Hf-Rh-Ni compound HfRhNi4 (#216), Mn on the Rh site, 1 of 4 replaced by AM05 → mean density of states in a window of roughly ±0.4 eV centred on E_F 1.156 states/eV per atom, spin polarisation near the Fermi level -17.41 %, net magnetic moment of the simulation cell (spin only) 7.728 Bohr magnetons, maximum spin magnetic moment on a single atom 3.631 Bohr magnetons
TaPd2 (Immm) by vdW-DF2 → mean density of states in a window of roughly ±0.4 eV centred on E_F 0.655 states/eV per atom
barium gold zinc germanide (BaAuZn2Ge) (#107) by PBEsol+D3(BJ) → mean density of states in a window of roughly ±0.4 eV centred on E_F 0.389 states/eV per atom
Ta4InC2P (#187), Hf on the Ta site (site 1 of 2), 1 of 16 replaced by OFR2 → mean density of states in a window of roughly ±0.4 eV centred on E_F 0.372 states/eV per atom
La-Sc-Hf-Pt compound LaScHfPt2 (#22) by vdW-DF-cx → mean density of states in a window of roughly ±0.4 eV centred on E_F 0.848 states/eV per atom
TaW4N5 (Cm) by HSE06 hybrid DFT → mean density of states in a window of roughly ±0.4 eV centred on E_F 0.379 states/eV per atom
L12 TiPt3 (#221), Zr on the Pt site, dopant: Zr, 16.7% by r2SCAN meta-GGA → mean density of states in a window of roughly ±0.4 eV centred on E_F 0.710 states/eV per atom
Hf-Au compound Hf3Au5 (#123), neutral Au-site vacancy (site 3 of 3), 32-atom supercell by r2SCAN meta-GGA → mean density of states in a window of roughly ±0.4 eV centred on E_F 0.506 states/eV per atom
Pd3Sb2S2 (I213), neutral S vacancy, 28-atom cell by MS1 (remark: doubtful: the cells may differ in a second way, such as a distortion that only some of them made, so their differences needn't come from the stated change) → mean density of states in a window of roughly ±0.4 eV centred on E_F 0.316 states/eV per atom
hafnium nickel silicide (Hf6NiSi2) (#189), Ge on the Si site, 1 of 6 replaced by r²SCAN+SOC → mean density of states in a window of roughly ±0.4 eV centred on E_F 0.795 states/eV per atom
lanthanum manganese iridium phosphide (La2MnIr3P4) (#115), Mo on the Mn site, 1 of 4 replaced by r²SCAN+rVV10 → mean density of states in a window of roughly ±0.4 eV centred on E_F 0.406 states/eV per atom, spin polarisation near the Fermi level 2.60 %, net magnetic moment of the simulation cell (spin only) 11.28 Bohr magnetons, maximum spin magnetic moment on a single atom 3.767 Bohr magnetons
zirconium ruthenium carbide (ZrRu3C) (#221), Mo on the Zr site, 1 of 8 replaced by HSE06 hybrid DFT → mean density of states in a window of roughly ±0.4 eV centred on E_F 0.235 states/eV per atom